First-principles data

Within HSE06 hybrid DFT, Nᵢ in α-Bi₂Te₃ (remark: this charge state isn't settled) is found to have a N–Te nearest-neighbour bond length for charge +3 of 2.00 Å.